1. hydroxylated anatase TiO2(001), with 4.7 terminal OH per nm², Br atom (no bond to the surface; accepting 2 H bonds from O) of reacted HBr (split into Br (with no bond to the surface) and H (on O)), coverage 0.78 per nm²: PBEsol ΔSCF on r2SCAN+rVV10 geometries (remark: its lab check passed, but had no case like this; the real surface's full reconstruction is left out; other products may be lower) Br 3d5/2 core ionization energy (relative to the vacuum level of the surface with no adsorbate, calibrated using one experimental peak) 72.92 eV